DFT results

At the GGA-PBE level, the (10-10) surface of delta-AuSn (space group P63/mmc) (7.6 Å film) shows an avg. NN distance rNN of 2.830 Å, a film thickness (nucleus to nucleus) of 5.861 Å and a minimum atomic pair distance r_min of 2.828 Å. According to PET-OMAD-S (machine-learned potential), aluminum on the germanium site in GeSi3 (space group R3m, No. 160) (1 of 7 replaced) has a substitution energy E_sub of 0.61 eV. According to LDA, neutral bismuth on the thallium site in thallium bismuth sulfide (space group R-3m, No. 166) (28 atoms/cell) has a net magnetic moment of the simulation cell (spin only) of 0.000 μB and a highest spin moment of any atom of 0.000 μB. According to GGA-PBEsol, the CoPd2Ni(110) surface (space group Pmm2, No. 25) (4.3 Å slab) has a γ_surf of 1.84 J/m^2. At the GGA-PBEsol level, the monoclinic nickel diphosphide(001) surface (space group C2/c, No. 15) (7.3 Å slab) shows a γ_surf of 1.78 J/m^2. At the SevenNet-0 (machine-learned potential) level, antimony on the tin site (site 3 of 5) in Sn5Ge4Si (space group Cm, No. 8) (1 of 15 replaced) shows a substitution energy E_sub of 0.04 eV. According to r²SCAN, Sn2GeSiO8 (space group C2, No. 5) has a mean atomic volume of 16.0 Å3/atom. At the SCAN level, GeSi8C3 (space group Cm, No. 8) shows an electronic density of states near the Fermi level (within about 0.4 eV) of 0.099 states/eV per atom. According to PET-OMAD-S (machine-learned potential), the CrSi2-type tantalum digermanide(0001) surface (9.0 Å slab) has a γ_surf of 1.73 J/m^2. At the GGA-PBE level, the Mg4SeTe3(010) surface (space group Cm, No. 8) (6.8 Å slab) shows a γ_surf of 0.32 J/m^2. According to GGA-PBEsol, the KAlTi2O6(110) surface (space group Amm2, No. 38) (6.4 Å slab) has an ionization potential (IP) of 3.93 eV. According to GGA-PBEsol, MoGeSi (space group I4mm, No. 107) (remark: without LO-TO splitting) has a highest Γ-point phonon frequency of 362 cm⁻¹. At the PBE0 level, zinc-blende InP (space group F-43m) shows a calculated bandgap energy of 1.77 eV. Experimentally, it has a band gap of 1.35 eV (300 K). At the GGA-PBE level, the yttrium sesquichloride(010) surface (space group C2/m, No. 12) (7.7 Å slab) shows a γ_surf of 0.58 J/m^2. According to rSCAN, the lithium nitride hydride(001) surface (space group I4_1/a, No. 88) (4.9 Å slab) has an electron affinity χ of 1.37 eV. At the GGA-PBEsol level, B substituting for Ge (6-fold site) in Ge3Si3N8 (space group R-3m) (1 in 6) shows a calculated largest eigenvalue gap in the neighborhood of the Fermi level of 2.208 eV and a calculated energy separation between the highest filled and lowest empty states of 0.000 eV.